Simulation summary

We ran DFT-PBE on a sheet of Ga3Se2S (Cm) (2 layers) and found that its calculated smallest direct gap is 1.688 eV.
We ran HSE06@PBE on monoclinic ZnAl2Se4 (C2) and found that its calculated band gap is 3.21 eV. In experiments on ZnAl2Se4 (I-4), the band gap is 3.68 eV (single crystal, 10 K, direct, from A exciton series limit, E||c, excitonic reflection spectra).
We ran HSE06@PBE on the (110) surface of cubic SbNa3 (Fm-3m) (10.7 Å film) and found that its calculated smallest direct gap is 0.760 eV. In the lab, SbNa3 (hexagonal, P63/mmc) shows a band gap of 1.1 eV (n-type photocathode).
When WTi3Si2Ge2 (Pm) is calculated with rev-vdW-DF2, the density of states within about 0.4 eV of the Fermi level is 0.637 states/eV per atom.